DFT results

cubic Laves phase LuCo2 / r²SCAN / net spin moment 0.7 μB/atom
C2H9P2O6N in P-1 / r2SCAN+rVV10 / net spin moment 0.0 μB/atom
Sr3TeO4Br2 in Amm2 / r²SCAN / net spin moment 0.0 μB/atom
Y3NTe3 in P21/c / r2SCAN+rVV10 / net spin moment 0.0 μB/atom
GeP2S6 in R3 / r2SCAN+rVV10 / net spin moment 0.0 μB/atom
CaSi6N8 in Imm2 / r²SCAN / net spin moment 0.0 μB/atom
MgGa2GeN4 in I-42m / r2SCAN+rVV10 / net spin moment 0.0 μB/atom
Na2MoF6 in P-31m / r2SCAN+U (remark: the magnetic order is undecided) / net spin moment 0.2 μB/atom